DFT results

Q: What does WC give for Pb3SnS3Se in #47 (remark: doubtful: it includes the strain energy of another functional's geometry)?
A: The mixing energy relative to Pb4S3Se and Sn4S3Se in the Pmmm structure is 4.270 meV per atom.